Calculated properties

Pb2MgSe3 (Pnma) | r2SCAN+rVV10 | elastic shear modulus: 17 GPa | modulus of elasticity in tension: 42 GPa
CaAuBF₁₀ (No. 148) | r2SCAN+rVV10 | elastic shear modulus: 9 GPa | modulus of elasticity in tension: 23 GPa